{"compound": "transition state of the gas-phase abstraction Al(CH3CH(CH3)O)(CH3)2 + CF3 → Al(CH3CH(CH2)O)(CH3)2 + CHF3", "system": "doublet pathway", "method": "ωB97X-D3(BJ)", "C-H distance (breaking bond) [Å]": 1.30, "C-H Mayer bond order (breaking bond)": 0.60, "C-H distance (forming bond) [Å]": 1.41, "C-H Mayer bond order (forming bond)": 0.45}
{"compound": "reactant complex of the gas-phase abstraction Ir(Me-amd)(CO)2 + O → Ir(CH3NC(CH2)NCH3)(CO)2 + OH", "system": "triplet; Me-amd: N,N'-dimethylacetamidinate", "method": "ωB97X-D3(BJ)", "C-H distance (bond that the reaction breaks) [Å]": 1.10, "C-H Mayer bond order (bond that the reaction breaks)": 0.94, "O-H distance (bond that the reaction forms) [Å]": 3.64, "O-H Mayer bond order (bond that the reaction forms)": 0.00}
{"compound": "reactant complex of the gas-phase abstraction Al(CH3CH(CH3)O)(CH3)2 + NH2 → Al(CH3C(CH3)O)(CH3)2 + NH3", "system": "S = 1/2", "method": "ωB97X-D3(BJ)", "C-H distance (bond that the reaction breaks) [Å]": 1.11, "C-H Mayer bond order (bond that the reaction breaks)": 0.93, "N-H distance (bond that the reaction forms) [Å]": 3.19, "N-H Mayer bond order (bond that the reaction forms)": 0.00}
{"compound": "entrance-channel complex of the gas-phase IrCl(CO)2 + CH4 → IrH(CH3)Cl(CO)2 oxidative addition", "system": "multiplicity = 1", "method": "ωB97X-D3(BJ)", "C-H distance (bond that the reaction breaks) [Å]": 1.12, "C-H Mayer bond order (bond that the reaction breaks)": 0.87, "Ir-C distance (bond that the reaction forms) [Å]": 2.43, "Ir-C Mayer bond order (bond that the reaction forms)": 0.23, "Ir-H distance (bond that the reaction forms) [Å]": 2.08, "Ir-H Mayer bond order (bond that the reaction forms)": 0.13}